Simulation summary

AgCu6InNi4Sn4 (C2/m, #12) / AM05 (remark: doubtful: it includes the strain energy of another functional's geometry) / alloy formation enthalpy from the R-3m parent compounds AgCu3Ni2Sn2 and InCu3Ni2Sn2: 26.47 meV atom⁻¹